clean Ru(0001) versus hydroxylated monoclinic ZrO2(-111) with bridging OH at 4.5 per nm², initial uptake of (1,3-cyclohexadiene)(p-cymene)ruthenium with no inhibitor, gas-phase precursor at a pressure of 10 Pa by transition-state theory on rev-vdW-DF2//r2SCAN+rVV10 (no better than guessing on published processes) (remark: this method missed its lab check on sticking probabilities; first steps on ideal surfaces, not a film's selectivity; the limits are for a further step that takes 1 s or no time; this approach missed its lab check on selectivity; uptake on Ru(0001) may be too high; uptake on ZrO2 may be too low) -> lower limit of log10 of the uptake-rate ratio Ru(0001)/ZrO2 at 150 °C 7.9, lower limit of log10 of the uptake-rate ratio Ru(0001)/ZrO2 at 250 °C 7.5, lower limit of log10 of the uptake-rate ratio Ru(0001)/ZrO2 at 350 °C 7.2, upper limit of log10 of the uptake rate on Ru(0001) over that on ZrO2 at 150 °C 15.8, upper limit of log10 of the uptake rate on Ru(0001) over that on ZrO2 at 250 °C 15.8, upper limit of log10 of the uptake rate on Ru(0001) over that on ZrO2 at 350 °C 16.3